Simulation summary

SiCl3I adsorbed on Ni/Si-terminated NiSi(010) (axes b < a < c) by rev-vdW-DF2 => shortest adsorbate-to-substrate I–Ni bond distance 2.71 Å, longest Cl–Si bond in the adsorbed species 2.05 Å, Si-I bond length of the adsorbed species 2.50 Å